Compound & Space group & Theory & Result \\
\hline
CuAu₂F₁₂ & C2/c & r2SCAN+U & electric field gradient Vzz at Cu -28.5 ×10²¹ V/m²; (Vxx − Vyy)/Vzz at the Cu site 0.03; Cu quadrupolar coupling constant CQ (absolute value) 152 MHz; highest nuclear quadrupole resonance frequency of copper 75.8 MHz \\
Y2PSe & R-3m & r2SCAN meta-GGA & electric field gradient Vzz at Y 0.41 ×10²¹ V/m²; (Vxx − Vyy)/Vzz at the Y site 0.00; electric field gradient Vzz at P 0.41 ×10²¹ V/m²; (Vxx − Vyy)/Vzz at the P site 0.00; electric field gradient Vzz at Se 0.18 ×10²¹ V/m²; (Vxx − Vyy)/Vzz at the Se site 0.00 \\
Cs2Sn3I8 & C2/m & r2SCAN+rVV10 & electric field gradient Vzz at Cs -5.55 ×10²¹ V/m²; (Vxx − Vyy)/Vzz at the Cs site 0.19; Cs quadrupolar coupling constant CQ (absolute value) 0.460 MHz; highest nuclear quadrupole resonance frequency of cesium 0.098 MHz \\
SrCu₅Al₇ & Imm2 & r2SCAN meta-GGA & electric field gradient Vzz at Sr -0.50 ×10²¹ V/m²; (Vxx − Vyy)/Vzz at the Sr site 0.89; Sr quadrupolar coupling constant CQ (absolute value) 3.70 MHz; highest nuclear quadrupole resonance frequency of strontium 0.575 MHz \\
Rb4Pu3ZrS8 & R-3m & r2SCAN+rVV10 & electric field gradient Vzz at Zr -0.16 ×10²¹ V/m²; (Vxx − Vyy)/Vzz at the Zr site 0.00; Zr quadrupolar coupling constant CQ (absolute value) 0.690 MHz; highest nuclear quadrupole resonance frequency of zirconium 0.207 MHz \\
Mn₃NiPd₁₂ & P4/mmm & r2SCAN meta-GGA & electric field gradient Vzz at Ni 4.38 ×10²¹ V/m²; (Vxx − Vyy)/Vzz at the Ni site 0.00; Ni quadrupolar coupling constant CQ (absolute value) 17.2 MHz; highest nuclear quadrupole resonance frequency of nickel 8.58 MHz \\
Fr₂NaLaBr₆ & Fm3̄m & r2SCAN+rVV10 & electric field gradient Vzz at Fr 0.00 ×10²¹ V/m²; electric field gradient Vzz at Na 0.00 ×10²¹ V/m²; electric field gradient Vzz at La 0.00 ×10²¹ V/m²; electric field gradient Vzz at Br 4.24 ×10²¹ V/m²; (Vxx − Vyy)/Vzz at the Br site 0.00; Br quadrupolar coupling constant CQ (absolute value) 31.6 MHz \\
Ba₃Rh₂Al₃ & Pnma & r2SCAN meta-GGA & electric field gradient Vzz at Rh 9.04 ×10²¹ V/m²; (Vxx − Vyy)/Vzz at the Rh site 0.50 \\
Ni₇AlSi₂ & I4/mmm & r2SCAN meta-GGA & electric field gradient Vzz at Al -0.50 ×10²¹ V/m²; (Vxx − Vyy)/Vzz at the Al site 0.00; Al quadrupolar coupling constant CQ (absolute value) 1.77 MHz; highest nuclear quadrupole resonance frequency of aluminum 0.531 MHz; electric field gradient Vzz at Si 0.39 ×10²¹ V/m²; (Vxx − Vyy)/Vzz at the Si site 0.00 \\
V₃Mo₂B₆ & Cmmm & r2SCAN meta-GGA & electric field gradient Vzz at Mo 2.55 ×10²¹ V/m²; (Vxx − Vyy)/Vzz at the Mo site 0.12; Mo quadrupolar coupling constant CQ (absolute value) 1.36 MHz; highest nuclear quadrupole resonance frequency of molybdenum 0.406 MHz \\
Ac₂OsO₆ & P2₁/c & r2SCAN meta-GGA & electric field gradient Vzz at Ac -21.0 ×10²¹ V/m²; (Vxx − Vyy)/Vzz at the Ac site 0.30 \\
MgRh₄Ge₆ & I4̄2m & r2SCAN meta-GGA & electric field gradient Vzz at Mg 1.80 ×10²¹ V/m²; (Vxx − Vyy)/Vzz at the Mg site 0.00; Mg quadrupolar coupling constant CQ (absolute value) 8.65 MHz; highest nuclear quadrupole resonance frequency of magnesium 2.59 MHz; electric field gradient Vzz at Rh 3.47 ×10²¹ V/m²; (Vxx − Vyy)/Vzz at the Rh site 0.98 \\
C15H9F5N2O2SSe & P-1 & r2SCAN+rVV10 & electric field gradient Vzz at Se 31.0 ×10²¹ V/m²; (Vxx − Vyy)/Vzz at the Se site 0.74; electric field gradient Vzz at S -10.7 ×10²¹ V/m²; (Vxx − Vyy)/Vzz at the S site 0.02; S quadrupolar coupling constant CQ (absolute value) 18.0 MHz; highest nuclear quadrupole resonance frequency of sulfur 9.00 MHz \\
ScNi₆Al₆ & Immm & r2SCAN meta-GGA & electric field gradient Vzz at Sc -1.20 ×10²¹ V/m²; (Vxx − Vyy)/Vzz at the Sc site 0.26; Sc quadrupolar coupling constant CQ (absolute value) 6.40 MHz; highest nuclear quadrupole resonance frequency of scandium 1.36 MHz \\
Cs3Ac2ScS6 & C2/m & r2SCAN+rVV10 & electric field gradient Vzz at Sc 0.32 ×10²¹ V/m²; (Vxx − Vyy)/Vzz at the Sc site 0.55; Sc quadrupolar coupling constant CQ (absolute value) 1.72 MHz; highest nuclear quadrupole resonance frequency of scandium 0.358 MHz; electric field gradient Vzz at Ac 20.0 ×10²¹ V/m²; (Vxx − Vyy)/Vzz at the Ac site 0.05 \\
dinickel germanide (Ni₂Ge) & P6₃/mmc & r2SCAN meta-GGA & electric field gradient Vzz at Ge 8.63 ×10²¹ V/m²; (Vxx − Vyy)/Vzz at the Ge site 0.00; Ge quadrupolar coupling constant CQ (absolute value) 40.9 MHz; highest nuclear quadrupole resonance frequency of germanium 6.82 MHz \\
PtAgAu4 & Cmc21 & r2SCAN meta-GGA & electric field gradient Vzz at Ag -3.30 ×10²¹ V/m²; (Vxx − Vyy)/Vzz at the Ag site 0.63 \\
Sc₂ZrAu₂ & P4/mbm & r2SCAN meta-GGA & electric field gradient Vzz at Sc -1.57 ×10²¹ V/m²; (Vxx − Vyy)/Vzz at the Sc site 0.29; Sc quadrupolar coupling constant CQ (absolute value) 8.37 MHz; highest nuclear quadrupole resonance frequency of scandium 1.78 MHz; electric field gradient Vzz at Zr 6.21 ×10²¹ V/m²; (Vxx − Vyy)/Vzz at the Zr site 0.00 \\
LaGaTeO₆ & P3̄1c & r2SCAN meta-GGA & electric field gradient Vzz at La -11.1 ×10²¹ V/m²; (Vxx − Vyy)/Vzz at the La site 0.00; La quadrupolar coupling constant CQ (absolute value) 55.5 MHz; highest nuclear quadrupole resonance frequency of lanthanum 11.9 MHz; electric field gradient Vzz at Ga 1.52 ×10²¹ V/m²; (Vxx − Vyy)/Vzz at the Ga site 0.00 \\
Zn₂Ga₇Al₂ & C2/m & r2SCAN meta-GGA & electric field gradient Vzz at Zn -1.27 ×10²¹ V/m²; (Vxx − Vyy)/Vzz at the Zn site 0.68; Zn quadrupolar coupling constant CQ (absolute value) 3.75 MHz; highest nuclear quadrupole resonance frequency of zinc 1.05 MHz; electric field gradient Vzz at Al -1.20 ×10²¹ V/m²; (Vxx − Vyy)/Vzz at the Al site 0.68 \\
Ag₂Au₅Zn₂In & P4/mbm & r2SCAN meta-GGA & electric field gradient Vzz at Ag 4.29 ×10²¹ V/m²; (Vxx − Vyy)/Vzz at the Ag site 0.78; electric field gradient Vzz at Zn 3.94 ×10²¹ V/m²; (Vxx − Vyy)/Vzz at the Zn site 0.68; Zn quadrupolar coupling constant CQ (absolute value) 11.6 MHz; highest nuclear quadrupole resonance frequency of zinc 3.24 MHz \\
tetragonal tin difluoride & - & r2SCAN meta-GGA & electric field gradient Vzz at Sn -22.1 ×10²¹ V/m²; (Vxx − Vyy)/Vzz at the Sn site 0.17; electric field gradient Vzz at F 9.80 ×10²¹ V/m²; (Vxx − Vyy)/Vzz at the F site 0.19 \\
Zr₂V₃Ru & P6₃/mmc & r2SCAN meta-GGA & electric field gradient Vzz at Zr 1.20 ×10²¹ V/m²; (Vxx − Vyy)/Vzz at the Zr site 0.01; Zr quadrupolar coupling constant CQ (absolute value) 5.10 MHz; highest nuclear quadrupole resonance frequency of zirconium 1.53 MHz; electric field gradient Vzz at V -1.76 ×10²¹ V/m²; (Vxx − Vyy)/Vzz at the V site 0.91 \\
Ba₄Bi₂P & C2/m & r2SCAN+rVV10 & electric field gradient Vzz at Bi 55.9 ×10²¹ V/m²; (Vxx − Vyy)/Vzz at the Bi site 0.28; Bi quadrupolar coupling constant CQ (absolute value) 571 MHz; highest nuclear quadrupole resonance frequency of bismuth 94.5 MHz; electric field gradient Vzz at P 2.41 ×10²¹ V/m²; (Vxx − Vyy)/Vzz at the P site 0.17 \\
BaZnOSe & P3m1 & r2SCAN meta-GGA & electric field gradient Vzz at Ba 13.8 ×10²¹ V/m²; (Vxx − Vyy)/Vzz at the Ba site 0.00; Ba quadrupolar coupling constant CQ (absolute value) 79.0 MHz; highest nuclear quadrupole resonance frequency of barium 39.5 MHz; electric field gradient Vzz at Zn -7.25 ×10²¹ V/m²; (Vxx − Vyy)/Vzz at the Zn site 0.00 \\
K₂PdO₃ & P6₃/mcm & r2SCAN meta-GGA & electric field gradient Vzz at K 1.68 ×10²¹ V/m²; (Vxx − Vyy)/Vzz at the K site 0.00; K quadrupolar coupling constant CQ (absolute value) 2.45 MHz; highest nuclear quadrupole resonance frequency of potassium 1.22 MHz; electric field gradient Vzz at O -14.5 ×10²¹ V/m²; (Vxx − Vyy)/Vzz at the O site 0.22 \\
Bi₂TeI & R3̄m & r2SCAN+rVV10 & electric field gradient Vzz at Te -5.85 ×10²¹ V/m²; (Vxx − Vyy)/Vzz at the Te site 0.00; electric field gradient Vzz at I 13.3 ×10²¹ V/m²; (Vxx − Vyy)/Vzz at the I site 0.00; I quadrupolar coupling constant CQ (absolute value) 221 MHz; highest nuclear quadrupole resonance frequency of iodine 66.4 MHz \\
ScNiIr₂ & P4/mmm & r2SCAN meta-GGA & electric field gradient Vzz at Sc -1.30 ×10²¹ V/m²; (Vxx − Vyy)/Vzz at the Sc site 0.00; Sc quadrupolar coupling constant CQ (absolute value) 6.92 MHz; highest nuclear quadrupole resonance frequency of scandium 1.48 MHz; electric field gradient Vzz at Ni 1.93 ×10²¹ V/m²; (Vxx − Vyy)/Vzz at the Ni site 0.00 \\
C8H15ClFNO4 & P-1 & r2SCAN+rVV10 & electric field gradient Vzz at N 1.97 ×10²¹ V/m²; (Vxx − Vyy)/Vzz at the N site 0.06; N quadrupolar coupling constant CQ (absolute value) 0.974 MHz; highest nuclear quadrupole resonance frequency of nitrogen 0.744 MHz; electric field gradient Vzz at Cl 2.36 ×10²¹ V/m²; (Vxx − Vyy)/Vzz at the Cl site 0.76 \\
Sc₄GaTe₂Se & P2/m & r2SCAN meta-GGA & electric field gradient Vzz at Ga -1.20 ×10²¹ V/m²; (Vxx − Vyy)/Vzz at the Ga site 0.19; Ga quadrupolar coupling constant CQ (absolute value) 4.97 MHz; highest nuclear quadrupole resonance frequency of gallium 2.50 MHz; electric field gradient Vzz at Se -1.61 ×10²¹ V/m²; (Vxx − Vyy)/Vzz at the Se site 0.87 \\
Ga2TiO5 & C2/c & r2SCAN meta-GGA & electric field gradient Vzz at Ga -1.82 ×10²¹ V/m²; (Vxx − Vyy)/Vzz at the Ga site 0.71; Ga quadrupolar coupling constant CQ (absolute value) 7.51 MHz; highest nuclear quadrupole resonance frequency of gallium 4.06 MHz; electric field gradient Vzz at Ti 3.68 ×10²¹ V/m²; (Vxx − Vyy)/Vzz at the Ti site 0.84 \\
SrIn2Ga2 & I4/mmm & r2SCAN meta-GGA & electric field gradient Vzz at Sr 1.30 ×10²¹ V/m²; (Vxx − Vyy)/Vzz at the Sr site 0.00; Sr quadrupolar coupling constant CQ (absolute value) 9.62 MHz; highest nuclear quadrupole resonance frequency of strontium 1.60 MHz; electric field gradient Vzz at In -2.85 ×10²¹ V/m²; (Vxx − Vyy)/Vzz at the In site 0.00 \\